{"compound": "ScZrN", "space_group": "P3m1", "method": "r2SCAN meta-GGA", "Sc–N nearest-neighbor distance [Å]": 2.22, "Zr–N nearest-neighbor distance [Å]": 2.27}